Computed values

- Pd7Cu4Ga intermetallic (space group P-3m1): r2SCAN Vzz at the Ga nucleus -3.09 ×10²¹ V/m², EFG asymmetry parameter η at the Ga site 0.00, size of the Ga NMR quadrupolar coupling CQ 12.8 MHz, position of the highest-frequency peak in the gallium NQR spectrum 6.39 MHz
- orthorhombic LiO2: r2SCAN Vzz at the Li nucleus -0.12 ×10²¹ V/m², EFG asymmetry parameter η at the Li site 0.21, size of the Li NMR quadrupolar coupling CQ 0.116 MHz, position of the highest-frequency peak in the lithium NQR spectrum 0.059 MHz, Vzz at the O nucleus -25.0 ×10²¹ V/m², EFG asymmetry parameter η at the O site 0.84
- Co6ZnAl5 intermetallic (space group Cmmm): r2SCAN Vzz at the Zn nucleus 0.12 ×10²¹ V/m², EFG asymmetry parameter η at the Zn site 0.17, size of the Zn NMR quadrupolar coupling CQ 0.368 MHz, position of the highest-frequency peak in the zinc NQR spectrum 0.110 MHz
- K2La2Ti3O10 (space group I4/mmm): r2SCAN Vzz at the K nucleus 1.09 ×10²¹ V/m², EFG asymmetry parameter η at the K site 0.00, size of the K NMR quadrupolar coupling CQ 1.59 MHz, position of the highest-frequency peak in the potassium NQR spectrum 0.793 MHz, Vzz at the La nucleus 1.92 ×10²¹ V/m², EFG asymmetry parameter η at the La site 0.00